Calculated properties

1. monoclinic Cs₂K₃TlCl₆ [C2/m]: r2SCAN + SOC valence-band spin splitting 0.00 meV, valence-band spin-splitting coefficient α 0.00 eV Å, conduction-electron spin splitting 0.00 meV, spin-splitting coefficient αCB 0.00 eV Å
2. monoclinic C₈H₁₂N₆O₆ [P2₁/c]: r2SCAN + SOC valence-band spin splitting 0.00 meV, valence-band spin-splitting coefficient α 0.00 eV Å, conduction-electron spin splitting 0.00 meV, spin-splitting coefficient αCB 0.00 eV Å
3. orthorhombic NaBNH₅ [Pbca]: r2SCAN + SOC valence-band spin splitting 0.00 meV, valence-band spin-splitting coefficient α 0.00 eV Å, conduction-electron spin splitting 0.00 meV, spin-splitting coefficient αCB 0.00 eV Å
4. Ca4MgSe5 [R-3m]: r2SCAN + SOC valence-band spin splitting 0.00 meV, valence-band spin-splitting coefficient α 0.00 eV Å, conduction-electron spin splitting 0.00 meV, spin-splitting coefficient αCB 0.00 eV Å
5. monoclinic Al₂O₃ [C2/c]: r2SCAN + SOC valence-band spin splitting 0.00 meV, valence-band spin-splitting coefficient α 0.00 eV Å, conduction-electron spin splitting 0.00 meV, spin-splitting coefficient αCB 0.00 eV Å
6. triclinic C₁₃H₁₅ClO [P1̄]: r2SCAN + SOC valence-band spin splitting 0.00 meV, valence-band spin-splitting coefficient α 0.00 eV Å, conduction-electron spin splitting 0.00 meV, spin-splitting coefficient αCB 0.00 eV Å
7. monoclinic Cd₃AsIBr₂ [Pm]: r2SCAN + SOC valence-band spin splitting 0.00 meV, valence-band spin-splitting coefficient α 0.06 eV Å, conduction-electron spin splitting 0.00 meV, spin-splitting coefficient αCB 0.19 eV Å
8. trigonal LiAgCeCl₆ [P3̄1c]: r2SCAN + SOC valence-band spin splitting 0.00 meV, valence-band spin-splitting coefficient α 0.00 eV Å, conduction-electron spin splitting 0.00 meV, spin-splitting coefficient αCB 0.00 eV Å
9. orthorhombic Rb₂Ni₃Se₄ [Fmmm]: r2SCAN + SOC valence-band spin splitting 0.00 meV, valence-band spin-splitting coefficient α 0.00 eV Å, conduction-electron spin splitting 0.00 meV, spin-splitting coefficient αCB 0.00 eV Å
10. HfTiCo2Bi2 [Pm]: r2SCAN + SOC valence-band spin splitting 0.00 meV, conduction-electron spin splitting 5 meV, spin-splitting coefficient αCB 0.12 eV Å
11. cubic NaLuRuH₆ [F4̄3m]: r2SCAN + SOC valence-band spin splitting 53 meV, conduction-electron spin splitting 0.00 meV
12. Li2GaAlSi2O8·2H2O [P21]: r2SCAN + SOC valence-band spin splitting 2 meV, conduction-electron spin splitting 0.00 meV
13. TlBiCl4 [C2/c]: r2SCAN + SOC valence-band spin splitting 0.00 meV, valence-band spin-splitting coefficient α 0.00 eV Å, conduction-electron spin splitting 0.00 meV, spin-splitting coefficient αCB 0.00 eV Å
14. cubic K₂SCl₆ [Fm3̄m]: r2SCAN + SOC valence-band spin splitting 0.00 meV, valence-band spin-splitting coefficient α 0.00 eV Å, conduction-electron spin splitting 0.00 meV, spin-splitting coefficient αCB 0.00 eV Å
15. triclinic Na₄MoO₂N₂ [P1̄]: r2SCAN + SOC valence-band spin splitting 0.00 meV, valence-band spin-splitting coefficient α 0.00 eV Å, conduction-electron spin splitting 0.00 meV, spin-splitting coefficient αCB 0.00 eV Å
16. orthorhombic BaMgSnAs₂ [Cmc2₁]: r2SCAN + SOC valence-band spin splitting 2 meV, conduction-electron spin splitting 6 meV, spin-splitting coefficient αCB 0.09 eV Å
17. rhombohedral Cd₂Pd₃O₈ [R3̄m]: r2SCAN + SOC valence-band spin splitting 0.00 meV, valence-band spin-splitting coefficient α 0.00 eV Å, conduction-electron spin splitting 0.00 meV, spin-splitting coefficient αCB 0.00 eV Å
18. monoclinic NaTeO₂Cl [P2₁/m]: r2SCAN + SOC valence-band spin splitting 0.00 meV, valence-band spin-splitting coefficient α 0.00 eV Å, conduction-electron spin splitting 0.00 meV, spin-splitting coefficient αCB 0.00 eV Å
19. triclinic C₃₂H₃₆N₈O₂Tl₂ [P1̄]: r2SCAN + SOC valence-band spin splitting 0.00 meV, valence-band spin-splitting coefficient α 0.00 eV Å, conduction-electron spin splitting 0.00 meV, spin-splitting coefficient αCB 0.00 eV Å
20. GaSF [P3m1]: r2SCAN + SOC valence-band spin splitting 17 meV, conduction-electron spin splitting 0.00 meV
21. monoclinic CsPbVS₄ [P2₁/m]: r2SCAN + SOC valence-band spin splitting 0.00 meV, valence-band spin-splitting coefficient α 0.00 eV Å, conduction-electron spin splitting 0.00 meV, spin-splitting coefficient αCB 0.00 eV Å
22. orthorhombic RbNa₂Ge₂Br₇ [Imm2]: r2SCAN + SOC valence-band spin splitting 4 meV, conduction-electron spin splitting 14 meV
23. NaC3H2O3N3·H2O [P-1]: r2SCAN + SOC valence-band spin splitting 0.00 meV, valence-band spin-splitting coefficient α 0.00 eV Å, conduction-electron spin splitting 0.00 meV, spin-splitting coefficient αCB 0.00 eV Å
24. orthorhombic CsH [Cmcm]: r2SCAN + SOC valence-band spin splitting 0.00 meV, valence-band spin-splitting coefficient α 0.00 eV Å, conduction-electron spin splitting 0.00 meV, spin-splitting coefficient αCB 0.00 eV Å